Formula & System & Theory & Remark & Result \\
\hline
cuprite cuprous oxide & Zn dopant on a Cu site neighboring a Na dopant on a Cu site (ZnCu–NaCu), charge state -1 & r²SCAN & - & 2-atom average of the Cu net atomic charge (Bader) at 3.2 Å from the defect center 0.51 e; 2-atom average of the Cu net atomic charge (Bader) at 3.5 Å from the defect center 0.52 e; Bader charge on a single Cu atom at 3.9 Å from the defect centre 0.51 e; Bader charge on a single O atom at 4.3 Å from the defect centre -1.09 e; Bader charge on a single O atom at 4.4 Å from the defect centre -1.09 e \\
m-hafnium oxide & interstitial O neighboring a Zr dopant on a Hf site (O_i–Zr_Hf), charge +1, spin 1/2, about C1 symmetry, nucleus: O with 1 O at 1.37 Å, 2 Hf at 2.17 to 2.34 Å and 1 Zr at 2.29 Å, 1.37 Å from the atom with the most spin & DD-PBE0 on HSE06 geometries & this charge is never the stable one & Fermi contact hyperfine coupling a_iso of ¹⁷O -16.9 MHz; A_dip(¹⁷O) (A∥ = A_iso + 2A_dip) -29.5 MHz; eQV_zz/h at the ¹⁷O nucleus -15.6 MHz; Voronoi spin population of the atom 0.144 electrons \\
amorphous Ga-Zn-O with Ga:Zn = 2:1 & O atom (bonded to 4 Ga; 2.79 Å from the defect) at an O vacancy holding one H (charge +1; as H on metal; the missing O was bonded to 2 Ga and 1 Zn; nearest metals Ga at 1.7 Å, Zn at 3.0 Å, Ga at 3.0 Å, Ga at 3.2 Å and Ga at 3.5 Å) & r²SCAN & such values missed their lab check; a learned potential made the glass; includes a lasting rearrangement of the glass & oxygen-17 quadrupolar coupling C_Q 3.42 MHz; asymmetry parameter η of the electric field gradient tensor 0.30 \\
a bilayer of SnSSe (S-Sn-Se from the bottom) midway between AbC AcB and AbC BaC stacking & sites lettered from the bottom, anions in capitals & HSE06-D3(BJ) on r2SCAN+rVV10 geometries & not checked against measurements; sensitive to the layer spacing, which this method didn't relax & E_tot − E_tot(AbC AcB stacking) 22.76 meV per unit cell \\
amorphous 4:1:1 indium-gallium-zinc oxide & O atom (bonded to 3 In; to 4 In without the defect; 3.24 Å from the defect) at an O vacancy with one H 3.5 Å away (charge -1; as H on metal; the missing O was bonded to 2 In and 1 Ga; the metals nearest to the vacant site are In at 1.7 Å, In at 1.8 Å, In at 2.1 Å, In at 3.0 Å and In at 3.6 Å) & HSE06 on r2SCAN geometries & such values missed their lab check; a learned potential made the glass; it may ionize in a larger cell; metals trap two of the electrons, and in HSE06 such forms are almost never as stable as charge +1 & oxygen-17 quadrupolar coupling C_Q 4.68 MHz \\
N on O's site near the interface of amorphous HfO2 on amorphous InGa3Zn2O8 & 1.5 Å into the amorphous InGa3Zn2O8 from interface 1, at a site bonded to 2 Ga + 1 Hf & TASK & one site in one model; the glass itself may hold the carrier; a nearby site is lower; a lower state of another sort isn't counted; includes a wider rearrangement of the stack; not converged with the cell's size; an unsure charge correction; its depth differs with its charge; the same calculation in HSE06 missed its lab check & (+4/+3) charge transition level above the VBM of amorphous InGa3Zn2O8 1.80 eV \\
bare (110) surface of RuO2 & ordered monolayer of the sulfonic acid C8H18O3S (R-SO3H → RSO3* + H*, R = octyl, H* on a surface anion), 2.55 molecules/nm², 1 per cell & optB88-vdW on rev-vdW-DF2 geometries & not checked against measurements; r2SCAN+rVV10's magnetism here may be an artefact; without spin, though the layer may be magnetic & energy of reaction per attached molecule starting from the unfunctionalised substrate and the gas (negative if downhill) -4.02 eV \\
wurtzite gallium nitride & Rh dopant on a Ga site (RhGa), charge 0, spin 1, about C3v symmetry, nucleus: N with 3 Ga at 1.92 to 1.95 Å and 1 Rh at 2.07 Å, 2.07 Å from the atom with the most spin, mean of 3 alike & r2SCAN on HSE06 geometries & - & quadrupolar coupling constant C_Q for nitrogen-14 0.51 MHz; Voronoi spin population of the atom 0.189 electrons \\
gaseous Ni(dmamp) & name: (1-dimethylamino-2-methyl-2-propoxo)nickel & G0W0@ωB97X-D3(BJ)//ωB97X-D3(BJ) & not checked against measurements & E_B of occupied level 13 (numbered from the HOMO, degenerate levels grouped) 9.5 eV; E_B of occupied level 14 (numbered from the HOMO, degenerate levels grouped) 10.6 eV; E_B of occupied level 15 (numbered from the HOMO, degenerate levels grouped) 11.5 eV; E_B of occupied level 16 (numbered from the HOMO, degenerate levels grouped) 11.6 eV; E_B of occupied level 17 (numbered from the HOMO, degenerate levels grouped) 11.8 eV; E_B of occupied level 18 (numbered from the HOMO, degenerate levels grouped) 11.8 eV \\
reaction Mo(CH2CHCH2)Cp(CO)2* → Mo(CH2CHCH2)(CO)2* + (Cp)* on Mo(110) precovered with 4.6 O per nm² & periodic surface cell of 1.75 square nanometres & RPBE//rev-vdW-DF2 & the barrier may be too high, as the path starts above the reactants' lowest state; any barrier to entering the layer is left out; DFT didn't follow the whole path & apparent activation energy relative to the gas-phase reactant 0.73 eV \\
C2H5(ads) on RuAl(110), mixed Al–Ru termination & periodic surface cell of 1.01 square nanometres & RPBE//rev-vdW-DF2 & not checked against measurements & E_form per adsorbate (mean, 7.9 nm⁻², reference states CH4(g), H2(g)) 2.41 eV; E_form per adsorbate (mean, 8.9 nm⁻², reference states CH4(g), H2(g)) 2.73 eV \\
the aqueous cleavage of the Ti-N bond of Ti(OH)3-NH2 (a cluster model of the oxidised surface of a nitride of Ti) by HCl & 3 further explicit waters, etchant at 1 mol/L, its parts already together, a path on which the metal first binds the new group & ωB97M-V/C-PCM//B3LYP-D4 & this method missed its lab check; the metal has fewer neighbors than in many solids, so may react far more easily than its film; the metal may hold too few waters; ωB97M-V's barriers on metals are below measured ones & ΔG‡(25 °C, largest rise from reactants or any earlier minimum) 39.4 kJ mol⁻¹; log10 k (Eyring, per bond, k in s⁻¹, 25 °C, 1 M preassociated etchant) 5.9 \\
Si(100)-(2×1), with one H on each dimer atom & reaction Si-H* + SbCl3 → Si-SbCl2* + HCl (ligand exchange on a hydrogen-ended surface), 1.18 nm² cell & r2SCAN+rVV10 & not checked against measurements & ΔE_ads before reaction (negative if bound) -0.41 eV; reaction energy with both reactants and products at infinite separation 0.09 eV; reaction energy to the adsorbed product state, referenced to the separated reactants, before desorption -0.01 eV; desorption energy of the gaseous product 0.10 eV \\
interfacial Cl replacing Co in the CSL-matched interface of Ru(0001) with B20 CoSi(001) & area per solute 0.96 nm², surface cell ratio 5:15, relative rotation 11.6°, residual Ru strain 2.5% / -1.4% & r²SCAN & this method missed its lab check; an idealized interface, with no sites tried inside the Ru; r2SCAN probably overstates its magnetism; may not be fully relaxed; the host has moments that may be an artifact; the interface was relaxed in a higher electronic state; the conductor would break within itself first & change in ideal work of separation per segregant atom, Rice-Wang thermodynamic model, segregant on the CoSi fracture surface (negative if embrittling) -4.79 eV; shift in the work of separation per unit interface area due to segregation, for cleavage leaving the solute on CoSi -0.80 J/m2 \\
amorphous In-Ga-O with In:Ga = 1:5 & Ga atom (neighbours O at 1.87, 1.91, 1.91 and 1.95 Å; H at 1.74 Å; nearest metal Ga at 2.76 Å; 1.74 Å from the defect) at an O vacancy with two H 4.2 and 7.2 Å away (charge +2; as one H on metal and a hydroxyl; the missing O was bonded to 3 Ga; the metals nearest to the vacant site are Ga at 1.9 Å, Ga at 2.2 Å, Ga at 2.3 Å, Ga at 3.0 Å and Ga at 3.0 Å) & r²SCAN & not checked against measurements; a learned potential made the glass; without the cell's charged background, about 0.2 eV higher per unit of positive charge; with the core hole its sign may differ & Ga 1s binding energy shift in the initial-state approximation, relative to the Ga mean in the pristine film 0.19 eV; initial-state Ga 1s core-level binding energy shift relative to the same atom in the defect-free structure -0.49 eV \\
amorphous In-Ga-Zn oxide (In:Ga:Zn = 10:1:1) & O atom (bonded to 2 In and 1 Zn; 3.41 Å from the defect) at interstitial H (charge -1; as H on metal; nearest metals In at 1.8 Å, In at 2.6 Å, In at 2.9 Å, In at 3.0 Å and In at 3.1 Å) & r²SCAN & not checked against measurements; a learned potential made the glass; the structure isn't a minimum in HSE06; usually not the lowest form at this charge; without the cell's charged background, about 0.2 eV higher per unit of positive charge; with the core hole its sign may differ & O 1s binding energy shift in the initial-state approximation, relative to the O mean in the pristine film -0.87 eV; initial-state O 1s core-level binding energy shift relative to the same atom in the defect-free structure -0.10 eV \\